First-principles data

1. amorphous ternary oxide containing gallium and zinc in a mole ratio of 5 to 1, Ga atom (bonded to 4 O; 3.76 Å from the defect) at interstitial H (charge +1; as a hydroxyl; nearest metals Ga at 2.3 Å, Zn at 2.4 Å, Zn at 2.8 Å, Ga at 3.0 Å and Ga at 3.3 Å): LAK on r2SCAN geometries (remark: such values missed their lab check; a learned potential made the glass) NQCC C_Q for Ga-71 18.0 MHz
2. cubic Y₂O₃, copper incorporated on the yttrium sublattice, defect charge +2, spin quantum number 1, Y lattice site coordinated to 6 O, ⟨d⟩ = 2.28 Å, point symmetry approx. C1: DD-PBE0 on HSE06 geometries (remark: a lower, rearranged state exists) total spin population on the Cu atoms 0.00 electrons, total spin population on the O atoms 2.04 electrons, total spin population on the Y atoms -0.03 electrons
3. gas-phase reaction NiCl2(CO) → NiCl2 + CO: CCSD(T)//PBE0-D3(BJ) (remark: a ground state's spin is unsure; the program warned about an electronic state) bond-breaking enthalpy at 298 K 51.4 kJ/mol
4. Sn at the Σ11 (113) symmetric tilt grain boundary about [1-10] in bcc Mo, Mo substitutional site, 1.3 Å off the boundary plane, 1 solute/0.99 nm²: r²SCAN (remark: this method missed its lab check) dopant or impurity segregation energy, bulk Mo substitutional site as zero (negative if trapped) -0.44 eV
5. 4H-SiC (space group #186), pair made of an oxygen interstitial defect and scandium incorporated on the silicon sublattice, 4H polytype, charge 0, spin 1/2, on the quasi-cubic site of Si, about Cs symmetry, nucleus: Si with 4 C at 1.83 to 1.88 Å, 1.83 Å from the atom with the most spin, mean of 2 alike: DD-PBE0 on HSE06 geometries (remark: the isotropic part lacks core polarization) isotropic hyperfine constant a(²⁹Si) 25.0 MHz, ²⁹Si anisotropic HFCC A_aniso (A∥ = A_iso + 2A_aniso) -0.65 MHz
6. amorphous In-Ga-Zn oxide (In:Ga:Zn = 4:1:1), O atom (bonded to 3 In and 1 Ga; 2.39 Å from the defect) at interstitial H (charge -1; as a hydroxyl; nearest metals In at 2.6 Å, In at 2.7 Å, In at 2.8 Å, Zn at 3.2 Å and In at 3.2 Å): r²SCAN (remark: such values missed their lab check; a learned potential made the glass; it may ionize in a larger cell; metals trap two of the electrons, and in HSE06 such forms are almost never as stable as charge +1) ¹⁷O C_Q -4.92 MHz, electric field gradient asymmetry parameter 0.53
7. reactant complex of the gas-phase protolysis CuI + HN(CH3)2 → Cu(N(CH3)2) + HI, spin singlet: PBE0-D3(BJ)//ωB97X-D3(BJ) (remark: not checked against measurements) enthalpy change from the free reactants at 298 K -157.4 kJ/mol
8. alpha-Al2O3 (space group R-3c), Te on O's site, net spin 0 μB at charge +2 and 1 μB at charge +1: HSE06 + one-dimensional multiphonon theory (remark: other routes probably dominate; such values missed their lab check badly, and real capture can be far faster) electron capture cross section by direct multiphonon emission at 300 K for the defect in charge state +2 5.1e-23 cm², electron capture cross section by direct multiphonon emission at 150 K for the defect in charge state +2 1.6e-23 cm², electron capture cross section by direct multiphonon emission at 450 K for the defect in charge state +2 3.5e-22 cm², direct multiphonon electron capture coefficient at 300 K for the defect in charge state +2 9.7e-16 cm³/s, apparent activation energy for thermally activated electron capture, from σn(T) near 300 K, capture at charge +2 0.09 eV
9. amorphous Ga-Zn oxide (Ga:Zn = 1:1), O atom (neighbours Ga at 1.83 Å (which has 4 O), Zn at 1.93 Å (4 O), Zn at 1.97 Å (5 O)), defect-free, quenched sample 1, 1 eV broadening, energy scale calibrated to ZnO's measured peak: r2SCAN with a full core hole (remark: such values missed their lab check; a learned potential made the glass) O K-edge absorption threshold (taken at a cross-section of 0.25 Mb) 532.28 eV, center of mass of the O K-edge XAS spectrum between 528 and 548 eV 538.50 eV, E_peak (O K-edge XAS, peak 1 of 2) 534.9 eV, energy of the 2nd of 2 peaks in the O K-edge XANES 538.0 eV
10. the reaction Ru(acac)2(CO)2* → Ru(acac)(CO)2* + acac* on Ru(10-11), acac: acetylacetonate: rev-vdW-DF2 (remark: this method missed its lab check) activation barrier relative to the adsorbed reactant 0.17 eV, saddle-point energy with respect to the gaseous reactant -4.40 eV
11. reaction Mo(CH3NCH2)(N(CH3)2)* → Mo(N(CH3)2)* + CH3NCH2* on Mo/Si-terminated tetragonal MoSi2(110): harmonic transition-state theory on r2SCAN+rVV10//rev-vdW-DF2 (remark: the same calculation in rev-vdW-DF2 missed its lab check on barriers; the saddle has no imaginary mode on a rigid slab; a much lower path may exist) lg(k_fwd/s⁻¹) at 200 °C -3.6, lg(k_fwd/s⁻¹) at 300 °C -0.6, lg(k_fwd/s⁻¹) at 400 °C 1.5, log10 of the backward rate constant in site⁻¹ s⁻¹ at 300 °C and unit coverages 3.4
12. reaction GeH₂(GeH₃)-GeH₃ + OH⁻ (Ge-Ge cleavage, aqueous, Ge cluster model), direct mechanism with no adduct intermediate, 6 additional explicit waters, etchant concentration 1 mol/L: r2SCAN-D4/SMD//B3LYP-D4 (remark: this method missed its lab check; the change with temperature is unreliable; ωB97M-V's barriers for Ge and SiGe are far above those from measured etch rates) common logarithm of the transition-state theory (TST) rate per bond per second in 1 molar etchant at 80 °C -3.3